Computed values

Compound	Symmetry	Method	Direct absorption onset at α = 1 μm⁻¹ [eV]	Computed energy difference ΔE (absorption onset minus band gap) [eV]	Direct absorption onset at α = 10 μm⁻¹ [eV]	Direct-transition absorption coefficient α(589 nm) [per μm]	Ideal solar cell efficiency for a 0.5 μm thick absorber with direct absorption only [%]
C6H12N4O6	P21/c	r2SCAN+rVV10 shifted to the HSE06 gap	3.93	0.00	4.54	0.00	0.1
gadolinium neptunium chloride GdNpCl6	C2	r2SCAN+rVV10 shifted to the HSE06 gap	3.66	0.01	3.88	0.00	0.6
lithium ruthenium oxide Li3RuO4	P2/c	r2SCAN shifted to the HSE06 gap	2.84	0.02	2.90	0.00	6.5
La6PuO12	R-3	r2SCAN shifted to the HSE06 gap	3.57	0.82	4.24	0.00	1.9
Na2ZnB6O11	C2/c	r2SCAN shifted to the HSE06 gap	7.09	0.38	8.05	0.00	0.0
KTP-type NaTiO(PO4)	-	r2SCAN shifted to the HSE06 gap	5.07	0.03	5.13	0.00	0.0
ordered Na0.5Li0.5CuF4	I422	r2SCAN shifted to the HSE06 gap	4.04	0.20	4.15	0.00	0.0
potassium manganese plutonium chloride KMnPuCl6	P-31c	r2SCAN+U+rVV10 shifted to the HSE06 gap	5.68	2.07	6.27	0.00	0.2
monoclinic chromium trichloride	-	r2SCAN+U+rVV10 shifted to the HSE06 gap	3.99	0.13	4.16	0.00	0.0
Na2La(CO3)(PO4)	P21/m	r2SCAN shifted to the HSE06 gap	6.30	0.27	7.36	0.00	0.0
Cu3(TeO3)2Br2	C2/m	r2SCAN+rVV10 shifted to the HSE06 gap	3.39	0.34	3.43	0.00	1.7
InTaTeO5(TeO3)	Pca21	r2SCAN shifted to the HSE06 gap	4.72	0.83	5.10	0.00	0.0
yttrium gold oxide Y3AuO6	P-1	r2SCAN shifted to the HSE06 gap	3.74	0.13	4.28	0.00	0.5
CaBi2B4O10	P-1	r2SCAN shifted to the HSE06 gap + spin-orbit coupling	4.32	0.07	4.40	0.00	0.0
Na2Cu5Si4O14	P-1	r2SCAN shifted to the HSE06 gap	4.05	0.01	4.12	0.00	0.0
rubidium lithium gadolinium sulfide Rb2Li4Gd4S9	C2/m	r2SCAN shifted to the HSE06 gap	3.30	0.42	3.82	0.00	2.2
LiCa3SbO6	R-3c	r2SCAN shifted to the HSE06 gap	5.94	0.47	6.58	0.00	0.0
C9H7IN2O	P-1	r2SCAN+rVV10 shifted to the HSE06 gap	3.81	0.08	3.84	0.00	0.2
bismuth molybdenum oxide Bi14MoO24	P1	r2SCAN shifted to the HSE06 gap + spin-orbit coupling	3.61	0.13	3.89	0.00	0.9
C11H14Cl2N2Sn	P-1	r2SCAN+rVV10 shifted to the HSE06 gap	3.71	0.14	3.96	0.00	0.5
CoGe2F6	C2/c	r2SCAN+U shifted to the HSE06 gap	5.19	0.16	5.90	0.00	0.0
barium iron fluoride Ba3FeF9	Pnma	r2SCAN+U shifted to the HSE06 gap	5.71	0.44	6.81	0.00	0.0
cesium lithium cobalt bromide CsLiCoBr4	P21/m	r2SCAN+U+rVV10 shifted to the HSE06 gap	4.06	0.36	4.79	0.00	0.1
C2PCl9	R-3m	r2SCAN+rVV10 shifted to the HSE06 gap	4.85	0.15	5.39	0.00	0.0
MgV2O2F8	C2/m	r2SCAN+rVV10 shifted to the HSE06 gap	5.46	0.03	6.31	0.00	0.0
NaFeAs2O7	C2	r2SCAN+U shifted to the HSE06 gap	4.23	0.02	4.29	0.00	0.0
MgC2O4·2H2O	Fddd	r2SCAN+rVV10 shifted to the HSE06 gap	5.82	0.20	6.18	0.00	0.0
LiAg2BrCl2	Cmc21	r2SCAN+rVV10 shifted to the HSE06 gap	3.65	0.37	4.72	0.00	1.0
CsHg2VCl8	P-1	r2SCAN+rVV10 shifted to the HSE06 gap	4.08	1.07	4.41	0.00	0.5
cadmium zirconium bromide CdZrBr6	P-31c	r2SCAN+rVV10 shifted to the HSE06 gap	3.64	0.02	3.78	0.00	0.7
Cs2KIF8	I-4m2	r2SCAN shifted to the HSE06 gap	5.57	0.02	5.57	0.00	0.0
FrAm(SeO4)2	P-1	r2SCAN shifted to the HSE06 gap	3.47	0.05	6.09	0.00	0.7